InY2C (P63/mmc, hexagonal) by hybrid DFT (HSE06) -> density of states within about 0.2 eV of the Fermi energy 0.464 states/eV per atom, polycrystalline shear modulus in the Voigt-Reuss-Hill approximation 48.96 GPa, Young's modulus E in the Hill approximation 120.0 GPa, C11 152.3 GPa, C12 46.20 GPa, C13 24.11 GPa
Sn3NiRu2 (Cmmm, orthorhombic) by DFT-PBEsol -> density of states within about 0.2 eV of the Fermi energy 0.603 states/eV per atom, polycrystalline shear modulus in the Voigt-Reuss-Hill approximation 73.80 GPa, Young's modulus E in the Hill approximation 190.4 GPa, polycrystalline Poisson's ratio ν (Hill average) 0.290, longitudinal acoustic velocity (polycrystalline average) 5.191 km/s, v_t (polycrystal) 2.824 km/s
Pb2CdBeAs4 (I-4, tetragonal), -3.6% uniaxial strain along [110] by hybrid DFT (HSE06) -> density of states within about 0.2 eV of the Fermi energy 0.019 states/eV per atom
WTa2Ge2 (P4/mbm, tetragonal) by mBEEF -> density of states within about 0.2 eV of the Fermi energy 0.530 states/eV per atom